DFT results

Al$_{2}$AsBi (110) surface [I$\bar{4}$2d, #122], 10.6 Å thick / rev-vdW-DF2 / electron affinity 4.43 eV